Compound  Space group  Functional  Largest spin moment on one atom [μB]
Pd2MnO6  P-31m, No. 162  HSE06 hybrid DFT  2.831